{"compound": "La2Pd3AuP4", "space_group": "P-4m2", "method": "DFT (r2SCAN)", "a-axis lattice constant [Å]": 4.381, "lattice parameter c [Å]": 9.608}
{"compound": "YCu3Al2", "space_group": "Cmcm", "system": "La substituting for Y, 1 in 4", "method": "vdW-DF2", "remark": "doubtful: it includes the strain energy of another functional's geometry", "substitutional energy [eV]": -0.26}
{"compound": "monoclinic ThBrCl", "space_group": "P2₁/m", "system": "S_Br defect, substituted fraction x = 1/8", "method": "r2SCAN+D3(BJ)", "density of states within about 0.4 eV of the Fermi energy [states/eV per atom]": 0.434}
{"compound": "RuRh2Al3", "space_group": "P4/mmm", "system": "neutral B interstitial, 24-atom cell, from the pure elements", "method": "PET-OMAD-S (machine-learned potential)", "formation energy [eV]": 1.89}